| Formula | Space group | System | Theory | Remark | Result |
|---|---|---|---|---|---|
| NaMgGeTe3 | No. 162 | gap: HSE06, wavelength: 248, thickness: 500 | an independent-particle absorption spectrum (r2SCAN, shifted to HSE06's gap) | - | calculated energy of the absorption threshold above the fundamental gap 0.31 eV; real refractive index (248 nm) 2.84; optical birefringence at 248 nm 0.467 |
| K2Ti2O5 | No. 12 | gap: HSE06, wavelength: 589, thickness: 500 | an independent-particle absorption spectrum (r2SCAN, shifted to HSE06's gap) | - | calculated energy of the absorption threshold above the fundamental gap 0.05 eV; real refractive index (589 nm) 1.86; optical birefringence at 589 nm 0.139 |
| K3BaYZrSb4 | No. 1 | - | an independent-particle absorption spectrum (r2SCAN, shifted to HSE06's gap) | - | calculated energy of the absorption threshold above the fundamental gap 0.21 eV |
| Pb4La2O7 | P-1 | - | an independent-particle absorption spectrum (r2SCAN, shifted to HSE06's gap) | - | calculated energy of the absorption threshold above the fundamental gap 0.09 eV; optical birefringence at 589 nm 0.103; real refractive index (589 nm) 2.24 |
| Cs11BaYZr5As12 | P1 | - | an independent-particle absorption spectrum (r2SCAN, shifted to HSE06's gap) | - | calculated energy of the absorption threshold above the fundamental gap 0.15 eV |
| Ge4Se3S | No. 2 | - | an independent-particle absorption spectrum (r2SCAN+D4, shifted to HSE06's gap) | - | calculated energy of the absorption threshold above the fundamental gap 0.52 eV; optical birefringence at 589 nm 0.296; real refractive index (589 nm) 4.30 |
| Cr2MoO6 | P42/mnm | gap: G0W0, wavelength: 589, thickness: 500 | an independent-particle absorption spectrum (r2SCAN+U, shifted to G0W0's gap) | - | calculated energy of the absorption threshold above the fundamental gap 0.41 eV; real refractive index (589 nm) 3.20; optical birefringence at 589 nm 0.621 |
| Dy6H8S5 | No. 166 | - | an independent-particle absorption spectrum (r2SCAN+rVV10, shifted to HSE06's gap) | 4f levels left out | calculated energy of the absorption threshold above the fundamental gap 0.25 eV; optical birefringence at 589 nm 0.217; real refractive index (589 nm) 2.82 |
| In2GaAsS3 | No. 156 | - | an independent-particle absorption spectrum (r2SCAN, shifted to HSE06's gap) | - | calculated energy of the absorption threshold above the fundamental gap 0.32 eV; optical birefringence at 589 nm 0.223; real refractive index (589 nm) 3.03 |
| Li2Ca7Mg12P12S2 | No. 156 | gap: G0W0, wavelength: 589, thickness: 500 | an independent-particle absorption spectrum (r2SCAN, shifted to G0W0's gap) | - | calculated energy of the absorption threshold above the fundamental gap 1.67 eV; real refractive index (589 nm) 2.59; optical birefringence at 589 nm 0.037 |
| MgNb2O4 | Pmma | - | an independent-particle absorption spectrum (r2SCAN+rVV10, shifted to HSE06's gap) | - | calculated energy of the absorption threshold above the fundamental gap 0.14 eV; optical birefringence at 589 nm 1.642; real refractive index (589 nm) 3.25 |
| In2WO4 | No. 164 | - | an independent-particle absorption spectrum (r2SCAN, shifted to HSE06's gap) | - | calculated energy of the absorption threshold above the fundamental gap 0.47 eV; optical birefringence at 589 nm 0.156; real refractive index (589 nm) 2.29 |
| Ba2Pb2ZrO6 | No. 148 | - | an independent-particle absorption spectrum (r2SCAN, shifted to HSE06's gap) | - | calculated energy of the absorption threshold above the fundamental gap 0.47 eV; optical birefringence at 589 nm 0.029; real refractive index (589 nm) 2.09 |
| chalcopyrite LiInTe2 | I-42d | gap: G0W0, wavelength: 589, thickness: 500 | an independent-particle absorption spectrum (r2SCAN+rVV10, shifted to G0W0's gap) | - | calculated energy of the absorption threshold above the fundamental gap 0.07 eV; real refractive index (589 nm) 2.69; optical birefringence at 589 nm 0.013 |
| Cu4Ge2HI4Cl | No. 164 | - | an independent-particle absorption spectrum (r2SCAN, shifted to HSE06's gap) | - | calculated energy of the absorption threshold above the fundamental gap 0.00 eV; optical birefringence at 589 nm 0.086; real refractive index (589 nm) 2.55 |
| AlSbO4 | No. 113 | gap: G0W0, wavelength: 589, thickness: 500 | an independent-particle absorption spectrum (r2SCAN, shifted to G0W0's gap) | - | calculated energy of the absorption threshold above the fundamental gap 2.16 eV; real refractive index (589 nm) 1.86; optical birefringence at 589 nm 0.077 |